First-principles data

Sc3Cu2Ga7 [R-3m] | DFT (r2SCAN) | absorption of a small sphere in water (400 to 700 nm) 9.7 μm²/μm³ | absorption of a small sphere in water (700 to 1350 nm) 3.7 μm²/μm³
In<sub>3</sub>AgCu<sub>2</sub>Mg<sub>3</sub> [P-62m, no. 189] | DFT (r2SCAN) | electrons per atom (filled shells, In 5p) 2.9 | band centre from the Fermi level (filled shells, In 5p) -3.20 eV